Calculated properties

[SevenNet-l3i5 (machine-learned potential)] ZrTiSi2 [Pmc21]: formation energy from the elements = -0.83 eV per atom
[DFT-LDA] Au₃SiF₇ [Cm] (remark: doubtful: it includes the strain energy of another functional's geometry): formation energy from the elements = -1.68 eV per atom